DFT results

CePt2In6Pb (I4/mmm), (103) surface
functional: RPBE
vacuum work function: 3.34 eV

NbNi4(011) slab (Imma), no spin
functional: r²SCAN
vacuum work function: 4.63 eV

InSnBi(302) slab (Pnma)
functional: r2SCAN+rVV10
vacuum work function: 4.17 eV

V6SiC4(130) slab (Cmcm)
functional: r²SCAN
vacuum work function: 4.38 eV

Ni5Al6(11-20) slab (P-3m1), no spin
functional: r²SCAN
vacuum work function: 4.79 eV

Ni3Cu (Pm-3m), (110) surface
functional: r²SCAN
vacuum work function: 4.54 eV

Zr5CSb3(10-10) slab (P6_3/mcm)
functional: r²SCAN
vacuum work function: 4.16 eV

CoNiGa2 (P4/mmm), (103) surface
functional: r²SCAN
vacuum work function: 4.52 eV